Calculated properties

Within HSE, a Hᵢ-N_O pair in monoclinic HfO₂ (space group P2₁/c, #14) (charge -1, spin 1/2, on the O site with 3 Hf at a mean 2.08 Å, about C1 symmetry, nucleus: Hf with 7 O at 2.02 to 2.26 Å, 3.31 Å from the atom with the most spin) (remark: hardly checked against measurements for such a metal; this charge is never the stable one; the orbital term is left out, and may be large; the isotropic part lacks core polarization) is found to have an isotropic ¹⁷⁷Hf hyperfine coupling a of -7.37 MHz and an axial ¹⁷⁷Hf hyperfine coupling b (A∥ = a + 2b) of 2.08 MHz.